First-principles data

compound	symmetry	method	result
CaSi(PO₄)₂	#147	r2SCAN	V_zz(P) -3.56 ×10²¹ V/m²; η of the EFG at P 0.00
Ca(NH₃)₂(BH₄)₂	#60	r2SCAN+rVV10	V_zz(Ca) -3.98 ×10²¹ V/m²; η of the EFG at Ca 0.32; absolute value of the nuclear quadrupole coupling constant of calcium 3.93 MHz; highest-frequency Ca NQR line 0.833 MHz; V_zz(B) -0.131 ×10²¹ V/m²; η of the EFG at B 0.88
Co₂CrGe	#123	r2SCAN	bare plasma frequency ω_pl 3.30 eV; rms electron group velocity at E_F 4.03 ×10⁵ m/s; ρ·λ 19.3 ×10⁻¹⁶ Ω m²; smallest principal plasma frequency 2.80 eV; maximum plasma frequency 3.52 eV; figure of merit ρλ along the optimal transport axis 17.1 ×10⁻¹⁶ Ω m²
Fr₂SeCl₄	#139	r2SCAN+rVV10	hull distance 61 meV atom⁻¹; density 4.13 g cm⁻³; heat of formation with spin-orbit effects included -1.497 eV per atom
Ti2RuPt5	Pbam	r2SCAN	color coordinate L* 83; a* 0.00; b* -5; colour coordinate C* (CIELAB) 5
SrMgZnGe₂	#119	r2SCAN	formation energy -0.47 eV per atom
Pd₂PtGe₂	#36	r2SCAN	unscreened plasma energy of the conduction electrons 4.08 eV; minimum unscreened ħω_p over polarizations 2.83 eV; lowest plasmon energy 17.37 eV; −ε′/ε″ (633 nm) 0.18; absorptance averaged over the solar spectrum in the opaque limit 40 %; VLT (10 nm film) 25 %
Y₃Fe₂Ge₄	#12	r2SCAN	shear elastic modulus 50.1 GPa; Young's modulus E 127 GPa; Poisson's coefficient ν 0.27; density 6.36 g cm⁻³; bulk modulus under hydrostatic loading 89.3 GPa; universal anisotropy index A^U 0.79
Nb₉MoO₂₅	#5	r2SCAN+U	bulk modulus under hydrostatic loading 161 GPa
Mg₂InNbN₄	#31	r2SCAN	C11 232 GPa; C12 108 GPa; C13 101 GPa; C22 217 GPa; C23 92.1 GPa; C33 181 GPa
Zr5FeSb3	P63/mcm	r2SCAN	V_zz(Fe) -1.84 ×10²¹ V/m²; η of the EFG at Fe 0.06; V_zz(Sb) -6.33 ×10²¹ V/m²; η of the EFG at Sb 0.69; absolute value of the nuclear quadrupole coupling constant of antimony 83.1 MHz; highest-frequency Sb NQR line 23.1 MHz
Y3Mg3PtZn2	P-62m	r2SCAN	avg. Bader vol. (Y) 18.3 Å³; avg. Bader vol. (Mg) 8.3 Å³; avg. Bader vol. (Pt) 46.3 Å³; avg. Bader vol. (Zn) 37.5 Å³